Calculated properties

crystal; space group; method; remark; energy of mixing from Co4N and Pd4N in the Pm-3m structure [meV/atom]
Pd3CoN; P4/mmm, #123; PET-OMat-S (machine-learned potential); doubtful: the cell and its end members may not have kept one structure; -17.72